crystal, symmetry, case, method, result
2H delafossite GaCuO2, -, (0001) plane strained biaxially by +1.5%, PBE, perpendicular strain ε_⊥ along the (0001) normal -0.610 %
Zn2MgTe3, "P3m1, No. 156", +1.6% biaxial (11-20) strain at constant perpendicular cell length, r2SCAN, strain energy per atom 4.803 meV/atom; mean biaxial stress (tension positive) 1.598 GPa